Calculated properties

| Compound | System | Method | Result |
|---|---|---|---|
| gaseous AuMe(NH3) | name: ammine(methyl)gold | ωB97X-D3(BJ) | Hirshfeld charge on the Au atom 0.05 e; Hirshfeld charge on the methyl ligand -0.27 e; Hirshfeld charge on the ammine ligand 0.23 e |
| gaseous Au(N2) | name: (dinitrogen)gold | ωB97X-D3(BJ) | Hirshfeld charge on the Au atom 0.00 e; Hirshfeld charge on the dinitrogen ligand 0.00 e; Hirshfeld spin population on the Au atom 0.97; Hirshfeld spin population on the dinitrogen ligand 0.03 |